DFT results

compound & space group & method & result \\
\hline
iridium palladium boride (IrPd$_3$B$_2$) & Pm, #6 & r²SCAN & ρλ figure of merit along the worst transport axis 26.5 ×10⁻¹⁶ Ω m² \\
Ca$_3$Cu$_2$In$_4$ intermetallic & C2/m, #12 & r²SCAN & ρλ figure of merit along the worst transport axis 36.3 ×10⁻¹⁶ Ω m² \\
niobium tungsten selenide (Nb$_2$WSe$_6$) & C2/m, #12 & r²SCAN+rVV10 & ρλ figure of merit along the worst transport axis 135 ×10⁻¹⁶ Ω m² \\
Y$_3$CoGa intermetallic & C2/m, #12 & r²SCAN & ρλ figure of merit along the worst transport axis 68.8 ×10⁻¹⁶ Ω m² \\
Pd5Te2 & C2/m & r²SCAN & ρλ figure of merit along the worst transport axis 22.3 ×10⁻¹⁶ Ω m² \\
Fe3NiP4 & Pm & r²SCAN & ρλ figure of merit along the worst transport axis 34.9 ×10⁻¹⁶ Ω m²; charge-current spin polarization P$_j$ 34 % \\
scandium rhodium silicide (Sc$_2$Rh$_3$Si) & P6$_3$/mmc, #194 & r²SCAN & ρλ figure of merit along the worst transport axis 26.4 ×10⁻¹⁶ Ω m² \\
MgCu$_3$Zn$_9$ intermetallic & C2/m, #12 & r²SCAN & ρλ figure of merit along the worst transport axis 16.0 ×10⁻¹⁶ Ω m² \\
bismuth zirconium iridium oxide (BiZrIrO$_6$) & P$\bar{3}$1c, #163 & r²SCAN & ρλ figure of merit along the worst transport axis 83.2 ×10⁻¹⁶ Ω m²; charge-current spin polarization P$_j$ -100 % \\
Mg$_4$Cu$_2$Ga$_5$ intermetallic & P2/m, #10 & r²SCAN & ρλ figure of merit along the worst transport axis 15.1 ×10⁻¹⁶ Ω m² \\
yttrium cobalt aluminum germanide (Y$_3$CoAl$_3$Ge$_2$) & P$\bar{6}$2m, #189 & r²SCAN & ρλ figure of merit along the worst transport axis 36.5 ×10⁻¹⁶ Ω m² \\
MgCu$_5$Ga$_7$ intermetallic & Imm2, #44 & r²SCAN & ρλ figure of merit along the worst transport axis 19.0 ×10⁻¹⁶ Ω m² \\